We ran HSE06-D3(BJ)//r2SCAN+rVV10 on the etch step (*O)SiF3 + HCl(g) → *OH + SiClF3(g) (HCl breaking the last Si-O back bond; once the site has reacted with 2 HF) on (101) α-cristobalite SiO2 bearing 4.9 NH2 groups per nm² (A_cell = 1.63 nm²) (remark: r2SCAN+rVV10 missed its lab check on barriers; a higher saddle may lie on the way; a proton is already shared or passed in the adsorbed state; the surface is metastable, as it has a lower form) and found that its activation barrier relative to the adsorbed reactants is 1.85 eV. We ran r2SCAN-D4/SMD//B3LYP-D4 on the SiON wet-etch step in which H2PO4⁻ cleaves the Si-N bond of the model cluster Si(OSiH3)(NH2)2-NHSiH3 in water (3 additional explicit water molecules, 1 M etchant, associative mechanism) (remark: this method missed its lab check; ωB97M-V's Si-N barriers are far below those from measured etch rates) and found that its activation free energy at 25 °C (largest rise from the reactants or any earlier minimum) is 31.1 kJ mol⁻¹ and its log10(k_Eyring/s⁻¹) per bond at 25 °C with 1 mol/L etchant is 7.3. We ran rev-vdW-DF2 on adsorbed (CH3)2NNH2 on Ir(111) bearing 1.9 preadsorbed 1,1,1,5,5,5-hexafluoroacetylacetonate (hfac) groups per nm² (1.61 nm² cell, hfac: hexafluoroacetylacetonate) and found that its nearest-neighbour N_ads–Ir_surf distance is 2.13 Å, its intra-adsorbate C–N bond length is 1.49 Å and its nitrogen–nitrogen bond length in the adsorbate is 1.50 Å. We ran HSE06 on a pair made of interstitial fluorine and substitutional zinc (F_i–Zn_Si) in silicon (lowest-energy structure taken separately for each charge) and found that its change in defect formation energy at -1.5% volumetric strain under hydrostatic deformation, charge state 0 is 144 meV, its change in defect formation energy at +1.5% volumetric strain under hydrostatic deformation, charge state 0 is -144 meV, its formation energy relative to the unstrained crystal at -2% biaxial strain in the (001) plane, most stable orientation, defect charge 0 is 206 meV, its formation energy relative to the unstrained crystal at +2% biaxial strain in the (001) plane, most stable orientation, defect charge 0 is -280 meV, its change in defect formation energy at -1% strain under uniaxial stress along [110] for charge state 0, most favorable orientation is -4 meV and its change in defect formation energy at +1% strain under uniaxial stress along [110] for charge state 0, most favorable orientation is -113 meV. When an O atom (neighbours Ga at 1.83 Å (which has 4 O), In at 2.08 Å (5 O), In at 2.22 Å (6 O)) in amorphous InGaO_x (In/Ga = 1/1) (sample 5, generated by quenching, no defect introduced, smeared by 1 eV, energy axis anchored to the peak position measured for ZnO) is calculated with r2SCAN with half a core hole (remark: not checked against measurements; a learned potential made the glass), the O K-edge σ_abs at peak 1 of 5 is 0.91 Mb, the σ_abs at O K-edge peak 2 of 5 is 0.84 Mb, the oxygen K-edge X-ray absorption cross section at peak 3 of 5 is 0.81 Mb, the oxygen K-edge X-ray absorption cross section at peak 4 of 5 is 0.86 Mb and the oxygen K-edge X-ray absorption cross section at peak 5 of 5 is 0.65 Mb. When AbbA CbA stacking of SnSSe (S-Sn-Se, bottom to top) on GaSe (anion positions in capital letters, lowest plane first, strained to remove the lattice mismatch) is calculated with HSE06 on r2SCAN+rVV10 geometries (remark: not checked against measurements), the VBM relative to the vacuum level above (at 0.21 of the way from Γ to K) is -5.971 eV, the contribution of layer 1 from the bottom to the valence band maximum is 92 %, the contribution of layer 2 from the bottom to the valence band maximum is 8 %, the conduction band minimum at M relative to the top vacuum level is -4.881 eV, the contribution of layer 1 from the bottom to the conduction band minimum is 2 % and the contribution of layer 2 from the bottom to the conduction band minimum is 98 %. We ran optB88-vdW//rev-vdW-DF2 on the reaction 1/2 [RhCl(CO)2]2(g) + 1/6 (CH3)2NNH2(g) → Rh(s) + 1/3 HCN(g) + 2 CO(g) + HCl(g) (remark: this method missed its lab check, putting depositions too far uphill) and found that its thermodynamic driving force as ΔG of reaction at 200 °C, each gas at 1 bar is 0.13 eV, its thermodynamic driving force as ΔG of reaction at 300 °C, each gas at 1 bar is -0.25 eV and its thermodynamic driving force as ΔG of reaction at 400 °C, each gas at 1 bar is -0.61 eV. We ran r²SCAN on the carbon–vacancy pair (VGe–CGe) in germanium (at the measured lattice, charge -3, C3v symmetry, local vibrational mode: the only one, 2-fold degenerate) and found that its mode kinetic energy fraction on the defect C is 0.93, its squared amplitude of the normalized mass-weighted eigenvector on a Ge atom 1.98 Å from the defect C, largest of 3 such values is 0.02, its 2nd highest kinetic energy distribution (KED) fraction among the 3 germanium atoms 1.98 Å from the defect's carbon is 0.02 and its mode KE fraction on one Ge at 1.98 Å from defect C (3rd highest of 3 values) is 0.02. When palladium on the bismuth site (PdBi) in tellurobismuthite (bismuth telluride) is calculated with r2SCAN+rVV10 with HSE06 band edges (remark: spin-orbit coupling matters here, and is left out; less sure for a partly filled d or f shell; a charge may not be stable; this method missed its lab check), the ε(-/3-) − E_v is 0.69 eV and the E_c − ε(-/3-) is 0.16 eV. We ran PBE0-D3(BJ)/SMD//B3LYP-D4 on the aqueous cleavage of the Si-N bond of Si(CH3)(NH2)2-NHSiH3 (a cluster model of SiCN) by HF with H3PO4 (3 further explicit waters, etchant at 1 mol/L, its parts already together, associative path) (remark: this method missed its lab check; in ωB97M-V/SMD it lies below a neighboring minimum, so is no barrier from that side) and found that its free energy of the hydrogen-transfer transition state TS2 with respect to the isolated reactants at 25 °C is -49.3 kJ mol⁻¹. When a threefold-coordinated N with a dangling bond (bonded to three Ga) near the HfO2/GaN(0001) interface (1.2 Å into the GaN from interface 2, the N face, (000-1), of GaN against HfO2, total charge 0, reaction: N• + H2 → N-H + H) is calculated with r²SCAN (remark: one path at one site in one model; the released atom ends up bonded, not free; the products have a lower arrangement; not checked against measurements), the back-reaction barrier, E_b,rev is 2.27 eV and the reaction energy ΔE_r (E_FS − E_IS) is -2.03 eV. We ran PBEsol on a lone Ag adatom on 1.5% biaxially compressed Ta(110) (remark: not checked against measurements) and found that its lowest hopping diffusion barrier is 0.284 eV. When the aqueous cleavage of the Zr-N bond of Zr(OH)3-NHZr(OH)3 (a cluster model of the oxidised surface of a nitride of Zr) by OH⁻ (3 further explicit waters, etchant at 1 mol/L, hydrolysis) is calculated with ωB97M-V/SMD//B3LYP-D4 (remark: this method missed its lab check; includes the metal's uptake of water; the metal may hold too few waters; forms with a further bridge, which can be much lower, were left out), the ΔG_RC relative to isolated reactants (T = 25 °C) is -188.8 kJ mol⁻¹, the Gibbs free energy of activation for Zr–N bond cleavage at 25 °C relative to the separated reactants is -130.9 kJ mol⁻¹ and the ΔG(separated reactants → product complex) at 25 °C is -219.8 kJ mol⁻¹. We ran transition-state theory on r2SCAN+rVV10 on the etch step *NiBr + *Br → NiBr2(g) (the Ni is an adatom, and takes Br from the terrace) on Ni(111) + 4.8 Br nm⁻² (terrace) (0.83 nm² slab cell) (remark: not checked against measurements; another form of the site takes a further ligand with no barrier; the products lie above the transition state) and found that its log10 of the rate constant of the barrier-crossing step at 25 °C, with k in s⁻¹ is 11.2, its log10 of the rate constant of the barrier-crossing step at 250 °C, with k in s⁻¹ is 11.9 and its log10 of the rate constant of the barrier-crossing step at 600 °C, with k in s⁻¹ is 12.3. When HF2⁻-induced splitting of Ge(OH)3-OGe(OH)3 (GeO2 model cluster) at its Ge–O bond under aqueous conditions (without additional explicit water molecules, etchant 1 mol L⁻¹, associative route) is calculated with PBE0-D3(BJ)/SMD//B3LYP-D4 (remark: this method missed its lab check; the change with temperature is unreliable; the vibrations don't confirm a saddle; with so few waters the barrier may be far off), the log10(k_Eyring/s⁻¹) per bond at 80 °C with 1 mol/L etchant is 7.6. We ran r2SCAN+rVV10 on a 2-atom Re nanocluster on the adsorbate-free NiSi(010) surface (Pnma, b the shortest lattice vector) (energetically lowest form found, including reactive binding to the surface) (remark: may include a change of the surface itself; it reacts with the surface, and a lower structure may well be missing; the thin slab distorts; the surface is metastable, as it has a lower form) and found that its shortest intracluster Re–Re distance is 2.68 Å, its nearest-neighbor distance to a surface Si atom is 2.33 Å, its net atomic charge summed over the cluster, Bader method is -0.88 e, its net spin magnetisation of the cluster by Hirshfeld partitioning is 0.0 Bohr magnetons and its cluster–support adhesion energy, E_adh (gas-phase cluster fixed in the adsorbed geometry as reference, positive for binding) is 12.94 eV.